Calculated properties

Compound & Symmetry & Case & Method & Remark & Result \\
\hline
(21-30)-oriented PtPb surface & #194 & - & r2SCAN+rVV10 & - & surface energy 1.0 J/m2 \\
La3Ta2N6 & I4/mmm & (105) surface & r2SCAN & - & WF 3.6 eV \\
Ge grown at 800 °C and doped with Ga to 10^18 cm⁻³ & - & - & VASP (PBEsol with hybrid band edges) & an upper limit & log10 of the compensating charge density in e/cm³ 12 \\
YZnAsO & P4/nmm & - & r2SCAN+rVV10 & - & net spin moment 0.0 μB per atom \\
YCuSe2 & P3m1 & - & r2SCAN & - & heat of formation -1.4 eV per atom \\
cubic GaN doped with magnesium to a concentration of 10^16.2 cm⁻³ and grown at 1200 °C and anion share 1 & - & - & our DFT code (r2SCAN) & - & Fermi energy at 300 K 0.227 eV \\
KLaAsCl & #123 & - & r2SCAN+rVV10 & - & net spin moment 0.0 μB per atom \\
HfCu4In & P-6m2 & - & r2SCAN & - & net spin moment 0.0 μB per atom \\